Simulation summary

r2SCAN run on low-density non-crystalline InGaZnO4 (mass density 4.75 g/cm³), Ga atom (bonded to 5 O at 1.84 to 2.08 Å), defect-free, melt-quenched sample 7 (remark: such values missed their lab check; a learned potential made the glass) finished: ⁷¹Ga C_Q = 14.5 MHz, electric field gradient asymmetry parameter = 0.63